| Crystal | Symmetry | System | Theory | Remark | Result |
|---|---|---|---|---|---|
| orthorhombic AgAuCuTe4V | P222 | - | DFT-PBEsol | - | volume per atom 27.9 A^3/atom |
| monoclinic HfMgO5Si | Cc | at 12 GPa | DSH | - | calculated minimum direct energy gap 8.102 eV |
| Pb4SSe3 | Pmmm | - | PET-MAD-S 1.6 (machine-learned potential) | - | VRH shear modulus G 23.43 GPa; Young's modulus (Voigt–Reuss–Hill average) 60.69 GPa; νH 0.295; speed of sound (longitudinal, polycrystalline) 3.196 km/s; polycrystalline shear wave velocity 1.723 km/s; Debye temperature (elastic) 186.7 K |
| hexagonal BrF2Li | P6_3/mmc | - | CAM-B3LYP+SOC | - | calculated energy band gap 5.31 eV |
| cubic Bi3FeO | Pm-3m | - | DFT-r2SCAN | not the ground state; doubtful | DOS within ~0.2 eV of EF 0.913 states/eV per atom; DOS spin polarization near EF -28.73 % |
| tetragonal Mg4O7Zn3 | I4/mmm | -1.5% biaxial strain in the (001) plane | DFT-HSE06 | - | calculated energy band gap 3.61 eV |
| monoclinic As5PSn6 | Cm | - | SCAN+rVV10 | - | heat of formation -0.01 eV atom⁻¹ |
| tetragonal CrFeV4 | P4/mmm | +2% biaxial strain in the (001) plane | BEEF-vdW | without LO-TO splitting | highest phonon wavenumber at q = 0 (without LO–TO splitting) 326 cm-1 |